Calculated properties

When GdMg2Ru (Cmcm) is calculated with DFT (r2SCAN), the cell volume per atom is 21.5 Å³ per atom.
When Zr₃Tc₂In (P4/mmm) is calculated with r2SCAN+rVV10, the cell volume per atom is 19.0 Å³ per atom.
We ran r2SCAN+rVV10 on α-hafnium oxide phosphate and found that its cell volume per atom is 12.8 Å³ per atom.
We ran r2SCAN+rVV10 on Cd₃Ga₂Te₆ (C2) and found that its cell volume per atom is 32.8 Å³ per atom.
We ran DFT (r2SCAN) on Sc₆S₅ (C2/m) and found that its cell volume per atom is 18.7 Å³ per atom.
When Mg₄Hg₃In (Pmmm) is calculated with DFT (r2SCAN), the cell volume per atom is 21.0 Å³ per atom.
We ran DFT (r2SCAN) on orthorhombic zinc tin nitride (Pna2₁) and found that its cell volume per atom is 13.5 Å³ per atom.
We ran r2SCAN+rVV10 on NaZr3Te6 (P-3m1) and found that its cell volume per atom is 29.6 Å³ per atom.
When MgV2O5 (Cmcm) is calculated with r2SCAN+U+rVV10, the cell volume per atom is 12.5 Å³ per atom.
We ran r2SCANh on Mg₂₄GaAl₁₅N₃₂ (P1) and found that its cell volume per atom is 10.7 Å³ per atom.
When LaBiO₄ (C2/c) is calculated with hybrid DFT (HSE06), the cell volume per atom is 14.7 Å³ per atom.
When BiGeTe3 (P-31m) is calculated with r2SCAN+D4, the cell volume per atom is 34.5 Å³ per atom.
We ran r2SCAN+rVV10 on RhBiSb (P21/c) and found that its cell volume per atom is 23.3 Å³ per atom.
When La₃Sb₅O₁₂ (I4̄3m) is calculated with hybrid DFT (HSE06), the cell volume per atom is 17.5 Å³ per atom.
We ran DFT (r2SCAN) on MnSi₁₅N₃₂ (R3̄) and found that its cell volume per atom is 7.4 Å³ per atom.
When Ga₂SiS (P4̄m2) is calculated with DFT (r2SCAN), the cell volume per atom is 21.6 Å³ per atom.
We ran DFT (r2SCAN) on Cu₂ZnSnTe₂Se₂ (P1) and found that its cell volume per atom is 25.8 Å³ per atom.
When Cs₃Mo₂N₅ (I4₁) is calculated with DFT (r2SCAN), the cell volume per atom is 23.0 Å³ per atom.
When Ca16Bi31AsO64 (Cm) is calculated with r2SCAN+rVV10, the cell volume per atom is 16.9 Å³ per atom.
When Ti₃VO (Pm3̄m) is calculated with DFT (r2SCAN), the cell volume per atom is 13.7 Å³ per atom.
We ran DFT (r2SCAN) on Mn5Pd15B (P4/mmm) and found that its cell volume per atom is 14.7 Å³ per atom.
We ran DFT (r2SCAN) on HfZr₂Se₆ (P3̄m1) and found that its cell volume per atom is 26.8 Å³ per atom.
When Y₄SbS₂ (Cmcm) is calculated with DFT (r2SCAN), the cell volume per atom is 24.8 Å³ per atom.
We ran DFT (r2SCAN) on Tl₂Cu₂Zr₃S₈ (C2/m) and found that its cell volume per atom is 22.6 Å³ per atom.